Calculations on the etch step F2(g) → F (on a further Si and a further Ge) + F (on the site's own Ge), with the surface's Si-Ge parted (the first reaction of F2 near the Ge-Ge back bond of (*Ge)GeF3; once the site has reacted with 2 F2) on Si0.5Ge0.5(100)-(2×1), with one F on each dimer atom (1.22 nm² cell) with r2SCAN+rVV10 (remark: one random arrangement of the alloy; the saddle may be that of another motion) yield a F-F distance at the transition state (a bond that the reaction breaks) of 1.40 Å and a lower bound on the transition state's imaginary frequency of 39 cm-1.